First-principles data

With PET-OMat-S (machine-learned potential), we obtain for Sc₅PtIn₄ (P4/mmm) a shear modulus (Hill average) of 38.88 GPa, a Young's modulus (Hill average) of 99.08 GPa, an elastic constant C11 of 115.4 GPa, an elastic constant C12 of 52.91 GPa, an elastic constant C13 of 57.79 GPa and an elastic constant C33 of 92.44 GPa.
Calculations on a substitutional gallium impurity at the zinc site (Ga_Zn) (11-fold site) in Ir₂AuZn₄ (Cmmm) (1 out of 16) with r²SCAN+SOC (remark: doubtful: it includes the strain energy of another functional's geometry) yield a substitution energy of -0.4 eV.
Calculations on CaLaYAg (P4mm) with SevenNet-l3i5 (machine-learned potential) yield a bulk modulus of 34 GPa.
Calculations on TaWCN (P6̄m2) with PET-OMAD-S (machine-learned potential) yield an elastic constant C44 of 197.8 GPa, a Poisson's ratio (Hill average) of 0.245, a longitudinal speed of sound in a polycrystal of 6.309 km/s, a transverse speed of sound in a polycrystal of 3.668 km/s and an elastic Debye temperature of 552.4 K.
With HSE06, we obtain for a neutral missing sodium atom (v_Na) (next to 3 S and 3 Se) in Na₂Nb₂Se₃S (P3m1) (32-atom supercell) (remark: doubtful) a net spin moment of the cell of 0.500 μB and a largest spin moment on one atom of 0.109 μB.
Calculations on Ti₄Ta₂C₅(110) surface (C2/m) (13.3 Å thin film) with r²SCAN yield a work function of 3.0 eV.
Calculations on BaIrSnGe (P4/nmm) with r²SCAN yield a lattice constant a of 4.223 Å, a lattice constant c of 12.13 Å, a density of 7.994 g/cm³, a mean distance to the nearest neighbour of 2.836 Å and a shortest distance between two atoms of 2.466 Å.
Calculations on a substitutional selenium impurity at the sulfur site (Se_S) (site 3 of 4) in LiMoS₂ (P1̄) (1 out of 24) with r²SCAN+rVV10 yield a substitution energy of 0.6 eV.
Calculations on CuAuO₂ (I4₁22) with rev-vdW-DF2 yield a density of states within about 0.4 eV of the Fermi level of 0.476 states/eV per atom.
Calculations on a substitutional arsenic impurity at the tellurium site (As_Te) (next to 1 V and 2 Zr) in a sheet of ZrVTe₄ (1 out of 24) with GGA-PBEsol (remark: doubtful) yield a work function of 4.8 eV.
Calculations on GeSSe (Pccm) with r²SCAN+D3(BJ) yield a formation energy of -0.3 eV per atom.
With LDA, we obtain for a substitutional mercury impurity at the aluminum site (Hg_Al) in Cu2Sb-type manganese aluminum germanide (P4/nmm) (1 out of 8) a density of states within about 0.4 eV of the Fermi level of 0.584 states/eV per atom, a spin polarisation near the Fermi level of -25.90 %, a net spin moment of the cell of 15.88 μB and a largest spin moment on one atom of 2.060 μB.
With GGA-PBEsol, we obtain for Ge substituting for P in Zn3PBrI2 (Pm) (1 in 4) (remark: doubtful) a net spin moment of the cell of 0.333 μB and a largest spin moment on one atom of 0.056 μB.
Calculations on TlGeVCl₆ (P312) with r²SCAN yield an elastic constant C44 of -1543 GPa and a largest spin moment on one atom of 2.076 μB.
Calculations on Cd substituting for Li in LiAlPb2O6 (R3) (1 in 4) with LDA (remark: doubtful: it includes the strain energy of another functional's geometry) yield a substitution energy of 1.8 eV.
With DD-RSH-CAM, we obtain for CuGa₂PS₂ (I4̄m2) a theoretical band gap of 2.0 eV.